Calculated properties

crystal	space group	functional	result
AuZn₂Sn₄	R3̄m	r²SCAN	electrons per atom (filled shells, Sn 5p) 2.8; band centre from the Fermi level (filled shells, Sn 5p) -3.31 eV
BaFeSn₃	I4mm	r²SCAN	electrons per atom (filled shells, Ba 5p) 6.0; band centre from the Fermi level (filled shells, Ba 5p) -13.96 eV; electrons per atom (filled shells, Fe 3d) 6.8; band centre from the Fermi level (filled shells, Fe 3d) -2.44 eV; electrons per atom (filled shells, Sn 5s) 1.6; band centre from the Fermi level (filled shells, Sn 5s) -7.31 eV
CdFeTi(PO₄)₃	R3c	r²SCAN+U	electrons per atom (filled shells, P 3p) 1.0; band centre from the valence band top (filled shells, P 3p) -5.22 eV; electrons per atom (filled shells, O 2p) 5.1; band centre from the valence band top (filled shells, O 2p) -3.03 eV
stannous fluoride	C2/m	r²SCAN+rVV10	electrons per atom (filled shells, Sn 5s) 1.7; band centre from the valence band top (filled shells, Sn 5s) -3.58 eV; electrons per atom (filled shells, Sn 5p) 0.9; band centre from the valence band top (filled shells, Sn 5p) -3.85 eV; electrons per atom (filled shells, F 2p) 5.6; band centre from the valence band top (filled shells, F 2p) -4.43 eV